{"formula": "reduced-density amorphous InGaZnO4 (ρ = 5.24 g cm⁻³)", "case": "Ga atom (bonded to 4 O; 3.65 Å from the defect) at an O vacancy holding two H (charge 0; as two H on metals; the missing O was bonded to 2 Ga and 1 Zn; nearest metals Ga at 1.7 Å, Ga at 1.9 Å, Zn at 3.4 Å, In at 3.9 Å and Ga at 4.1 Å)", "xc": "LAK on r2SCAN geometries", "remark": "such values missed their lab check; a learned potential made the glass", "quadrupole coupling C_Q of ⁷¹Ga [MHz]": -10.4}